1. orthorhombic Co6 Cu1 Ni3 (space group Amm2): EAM (force field) G_Hill 68.98 GPa, E_Hill 182.8 GPa, Poisson's ratio (Voigt–Reuss–Hill average) 0.325, longitudinal sound speed in the polycrystalline material 5.484 km s⁻¹, polycrystalline transverse sound velocity 2.793 km s⁻¹, Debye temperature from elastic constants 417.2 K
2. CsCrSe2 (space group R-3m): MACE-MPA-0 (machine-learned potential) G_Hill 21.65 GPa, E_Hill 54.00 GPa, stiffness matrix element C11 71.16 GPa, stiffness matrix element C12 20.35 GPa, stiffness matrix element C13 17.72 GPa, stiffness matrix element C33 66.79 GPa
3. monoclinic Al1 In2 Se2 Te1 (space group Cm): MACE-MPA-0+D3(BJ) (machine-learned potential) G_Hill 13.69 GPa, E_Hill 34.89 GPa, maximum phonon frequency at Γ (simulation cell) 329.0 cm^-1, Poisson's ratio (Voigt–Reuss–Hill average) 0.275
4. tetragonal N5 Nb1 Y4 (space group I4): PET-OMat-S (machine-learned potential) G_Hill 123.1 GPa, E_Hill 298.6 GPa, stiffness matrix element C11 353.8 GPa, stiffness matrix element C12 90.51 GPa, stiffness matrix element C13 83.65 GPa, stiffness matrix element C33 339.2 GPa
5. tetragonal Co1 Ti4 Zn3 (space group P4/mmm): PET-OMat-S (machine-learned potential) G_Hill 32.74 GPa, E_Hill 90.01 GPa, stiffness matrix element C11 146.1 GPa, stiffness matrix element C12 103.4 GPa, stiffness matrix element C13 112.0 GPa, stiffness matrix element C33 130.9 GPa
6. cubic Al4 Cr3 Mn4 Mo4 W1 (space group P-43m): SevenNet-0 (machine-learned potential) G_Hill 53.85 GPa, E_Hill 147.2 GPa, maximum phonon frequency at Γ (simulation cell) 343.9 cm^-1, enthalpy of mixing ΔH_mix from the F-43m end members MoCrMnAl and MoWMnAl 5.091 meV/atom, Poisson's ratio (Voigt–Reuss–Hill average) 0.366, longitudinal sound speed in the polycrystalline material 5.651 km s⁻¹
7. rhombohedral Fe1 K1 O3 (space group R-3m): PET-OMat-S (machine-learned potential) G_Hill 24.40 GPa, E_Hill 61.62 GPa, stiffness matrix element C11 99.83 GPa, stiffness matrix element C12 27.97 GPa, stiffness matrix element C13 22.37 GPa, stiffness matrix element C33 58.82 GPa
8. tetragonal Fe4 Ir1 Ru4 (space group I4/mmm): PET-OMat-S (machine-learned potential) G_Hill 164.6 GPa, E_Hill 404.9 GPa, stiffness matrix element C11 493.3 GPa, stiffness matrix element C12 54.66 GPa, stiffness matrix element C13 184.7 GPa, stiffness matrix element C33 417.2 GPa
9. monoclinic ordered Ti2TaMo0.5W0.5Al8 (space group Pm): PET-OMAD-S (machine-learned potential) G_Hill 70.24 GPa, E_Hill 176.0 GPa, maximum phonon frequency at Γ (simulation cell) 398.1 cm^-1, Poisson's ratio (Voigt–Reuss–Hill average) 0.253, longitudinal sound speed in the polycrystalline material 6.112 km s⁻¹, polycrystalline transverse sound velocity 3.517 km s⁻¹
10. rock salt ScP (space group Fm-3m): r2SCAN G_Hill 69.58 GPa, E_Hill 170.1 GPa, stiffness matrix element C11 225.7 GPa, stiffness matrix element C12 40.36 GPa, stiffness matrix element C44 57.36 GPa, Poisson's ratio (Voigt–Reuss–Hill average) 0.222
11. Mg3ZrTa2Zn3Sn3 (space group P-1): PET-MAD-S 1.6 (machine-learned potential) G_Hill 35.03 GPa, E_Hill 92.40 GPa, maximum phonon frequency at Γ (simulation cell) 317.8 cm^-1, enthalpy of mixing ΔH_mix from the Pmmm end members MgZrZnSn and MgTaZnSn -6.799 meV/atom, Poisson's ratio (Voigt–Reuss–Hill average) 0.319, longitudinal sound speed in the polycrystalline material 4.071 km s⁻¹
12. rhombohedral Cs3 F4 In1 (space group R3m): r2SCAN G_Hill 9.00 GPa, E_Hill 23.69 GPa, stiffness matrix element C11 33.41 GPa, stiffness matrix element C12 16.20 GPa, stiffness matrix element C13 15.55 GPa, stiffness matrix element C33 31.74 GPa
13. LaYTaNbO8 (space group C2): SevenNet-0 (machine-learned potential) G_Hill 48.91 GPa, E_Hill 129.7 GPa, maximum phonon frequency at Γ (simulation cell) 773.8 cm^-1, enthalpy of mixing ΔH_mix from the C2 end members La2TaNbO8 and Y2TaNbO8 10.91 meV/atom, Poisson's ratio (Voigt–Reuss–Hill average) 0.326, longitudinal sound speed in the polycrystalline material 5.405 km s⁻¹
14. monoclinic Cd1 Hg2 S3 (space group Cc): PET-MAD-S 1.6+D3(BJ) (machine-learned potential) G_Hill 11.45 GPa, E_Hill 32.25 GPa, Poisson's ratio (Voigt–Reuss–Hill average) 0.408, longitudinal sound speed in the polycrystalline material 3.335 km s⁻¹, polycrystalline transverse sound velocity 1.315 km s⁻¹, Debye temperature from elastic constants 150.8 K
15. Al3Sc6InGa2N12 (space group P-1): PET-OMat-S (machine-learned potential) G_Hill 113.5 GPa, E_Hill 286.4 GPa, maximum phonon frequency at Γ (simulation cell) 697.0 cm^-1, enthalpy of mixing ΔH_mix from the P2/m end members AlSc2InN4 and AlSc2GaN4 5.941 meV/atom, Poisson's ratio (Voigt–Reuss–Hill average) 0.262, longitudinal sound speed in the polycrystalline material 8.361 km s⁻¹
16. BaPo (space group Fm-3m): PBEsol G_Hill 15.99 GPa, E_Hill 40.51 GPa, stiffness matrix element C11 71.46 GPa, stiffness matrix element C12 7.76 GPa, stiffness matrix element C44 9.68 GPa, Poisson's ratio (Voigt–Reuss–Hill average) 0.267